Crystal, Symmetry, Theory, Cell volume per atom [Å³ per atom]
CaLa2ZrO6, P21/c, MACE-MPA-0 (machine-learned potential), 15